Calculated properties

With DFT (r2SCAN), we obtain for ZnNbN [P3m1] a formation energy from the elements of -0.61 eV atom⁻¹. With DFT (r2SCAN), we obtain for Ba₃SnTe [Pnma] a formation energy from the elements of -1.23 eV atom⁻¹. Calculations on ZrMo₂O₇ [Pc] with r²SCAN+rVV10 yield a formation energy from the elements of -2.60 eV atom⁻¹. With DFT (r2SCAN), we obtain for V2NiCu [P21/m] a formation energy from the elements of -0.11 eV atom⁻¹.